DFT results

Crystal & System & Theory & Remark & Mean bond length of Sr [Å] & Shortest bond of Sr [Å] & Effective coordination number of Sr & Largest displacement of Sr from its ideal site [Å] & Mean bond length of Ti [Å] & Shortest bond of Ti [Å] \\
\hline
SrTiO3/SrHfO3 superlattice (perovskite structure, (001) orientation) & layers alternately 3 and 1 cation planes thick, stress-free, Pc space group & r2SCAN+rVV10 & not checked against measurements; its symmetry isn't settled & 2.734 & 2.524 & 10.8 & 0.17 & 1.949 & 1.886 \\